We ran PBEsol on r2SCAN geometries on Al-site Ca at the energy barrier top for 1/6[11-2] shear on (111) in Al in Fm-3m, #225 (remark: not checked against measurements) and found that its E_seg at the site nearest the fault plane, negative for binding is -0.268 eV.
We ran r2SCAN+rVV10 on the reaction O-H* + Hf(NMe2)4 → O-Hf(NMe2)3* + HNMe2 (Hf(NMe2)4 = tetrakis(dimethylamido)hafnium) at a full inhibitor layer of hexanethiol (bound by HexSH + OH* → C6H13S* + H2O; 4.2 per nm²), less one molecule per cell, on amorphous HfO2 with 6.7 OH per nm² (1.19 nm² cell) (remark: not checked against measurements; an unconfirmed saddle; one patch of a glass that a learned potential made) and found that its energy of the transition state with respect to the separated reactants is 0.53 eV, its energy barrier with respect to the adsorbed state is 1.32 eV and its shift of the transition-state energy by the inhibitor, inhibited less uninhibited surface, each at its best site is 2.59 eV.
We ran LAK on r2SCAN geometries on a Ga atom (bonded to 4 O; 3.21 Å from the defect) at an O vacancy (charge 0; the missing O was bonded to 2 In and 1 Ga; nearest metals In at 1.5 Å, In at 2.0 Å, Ga at 2.9 Å, Ga at 3.2 Å and In at 3.2 Å) in amorphous InGaZnO4 with a low mass density of 5.53 g cm⁻³ (remark: such values missed their lab check; a learned potential made the glass) and found that its gallium-71 quadrupolar coupling C_Q is -12.0 MHz.
When butanal adsorbed on hydroxylated monoclinic ZrO2(-111), with 4.5 bridging OH per nm² (1.33 nm² cell) is calculated with HSE06-D3(BJ)//r2SCAN+rVV10 (remark: not checked against measurements; includes a rearrangement of the surface), the molecular adsorption energy (negative if bound) is -1.23 eV.
We ran harmonic transition-state theory on optB88-vdW//rev-vdW-DF2 on the dissociation of adsorbed CH3CH2CH2 into adsorbed CH3CH2CH and H on Mo(110) (remark: the same calculation in rev-vdW-DF2 missed its lab check on barriers) and found that its log10 of the forward rate constant in s⁻¹ at 200 °C is 7.9, its log10 of the forward rate constant in s⁻¹ at 300 °C is 8.8, its log10 of the forward rate constant in s⁻¹ at 400 °C is 9.5 and its log10 kb (s⁻¹ per site, unit coverages) at 300 °C is 4.7.
When the reaction O-H* + SiMe2(nOct)(NMe2) → O-SiMe2(nOct)* + HNMe2 (SiMe2(nOct)(NMe2) = (dimethylamino)dimethyl(octyl)silane) on amorphous Al2O3 with 7.2 OH per nm² (2.22 nm² cell, gas at 10 Pa) is calculated with transition-state theory on rev-vdW-DF2//r2SCAN+rVV10 (remark: this method missed its lab check on sticking probabilities; a lower path may exist; one patch of a glass that a learned potential made; the slab has a lower form), the lg(k_rev/s⁻¹), T = 250 °C is -0.3 and the log10 γ (γ = reaction probability per collision) at 250 °C is -6.9.
When a P substitutional on Ge in α-quartz GeO2 in P3_121, #152 (charge +1, atom: O with 1 P at 1.55 Å and 1 Ge at 1.80 Å, 1.5 Å from the defect) is calculated with r2SCAN ΔSCF (remark: such values missed their lab check), the change in oxygen 1s binding energy from its perfect-crystal value is 2.06 eV, the O 1s BE shift due to initial-state effects, relative to the perfect lattice is 1.58 eV and the final-state contribution to the O 1s core-level shift relative to the perfect crystal is 0.48 eV.
We ran a collision-limit estimate on r2SCAN-D4//PBE0-D3(BJ) on the gas-phase reaction ZnMe2(NMe3) → ZnMe2 + NMe3 (remark: not checked against measurements) and found that its log₁₀ of the upper-bound high-pressure-limit rate coefficient in s⁻¹ at 200 °C is 12.8.
When a silicon–oxygen divacancy (V_Si–V_O) in alpha-quartz SiO2 in P3_221, #154 (total magnetic moment 0 μB for q = +2 and 1 μB for q = +1, metastable configuration at q = +2) is calculated with HISS (remark: a lower electronic state was found; it has rearranged away from the named sites; one charge is never the lowest (negative U); an unsure charge correction; one vibration describes it poorly; such values missed their lab check), the effective phonon energy ħΩ in charge state +2, along the +2/+1 configuration coordinate is 49 meV, the HR factor, q = +1, starting at the q = +2 geometry is 100 and the effective phonon energy ħΩ in charge state +1, along the +2/+1 configuration coordinate is 37 meV.
When the surface reaction Ta(NH)I2(ads) + H(ads) → Ta(NH)I(ads) + HI(ads) on N-terminated ε-TaN(10-11) is calculated with RPBE//rev-vdW-DF2 (remark: no saddle, and the path may rise further), the energy barrier of the proposed pathway from the isolated adsorbed reactants is 2.68 eV.
When an O vacancy near the interface of amorphous HfO2 on single-layer WS2 (1.1 Å into the amorphous HfO2 from interface 1, total charge +2, reaction: H in the O vacancy + H on a nearby anion → the vacancy + H2) is calculated with r2SCAN+rVV10 + harmonic transition-state theory (remark: one path at one site in one model; may include a change elsewhere in the stack; only H's modes are counted; no tunnelling; not checked against measurements), the kH/kD for the reverse reaction at 125 °C is 2.7 and the kH/kD for the reverse reaction at 400 °C is 2.2.
When polar orthorhombic (Pca21) ZrO2 with Ba on 3.12% of the cation sites and compensating vacancies on 1.56% of the O sites ((001) film at +2% biaxial strain, one quasi-random Zr31BaO63 cell, uniform polarization reversal with the polar and spacer layers swapping roles) is calculated with r2SCAN+rVV10, the average relative displacement of anions and cations on polarization reversal is 0.483 Å and the effective charge of an anion over its travel is -1.88 e.